First-principles data

ZrO2 with the monoclinic P21/c structure, Ga acceptors on 6.25% of the cation sublattice, O-site vacancies (1.56%) providing charge compensation (epitaxial constraint: polar phase (001), biaxial strain +3%, orientation of lowest energy for this phase, 1 SQS, Zr30Ga2O63) was studied in r2SCAN+rVV10, where its mean Ga bond length equals 1.971 Å.